Simulation summary

A (110) film of AlN (≈9-Å-thick layer) was studied in PBE0@PBE, where its conduction band minimum below the vacuum level equals 2.87 eV. rhombohedral Mg2PBr (11-20) (R3m) (8.5 Å thick film) was studied in DFT-PBE, where its mean NN distance equals 2.479 Å, its film thickness t from the outermost nuclear positions equals 7.151 Å and its smallest interatomic separation equals 2.370 Å. Within DFT-PBE, marcasite-type FeP2 (010) (Pnnm) (8.4 Å thick film) (remark: doubtful: it includes the strain energy of another functional's geometry) is found to have a surface energy per unit area of 1.76 J m-2. Within DFT-r2SCAN, tetragonal Hf3TiC2N2 (110) (P4mm) (6.8 Å thick film) is found to have a work function of 2.95 eV.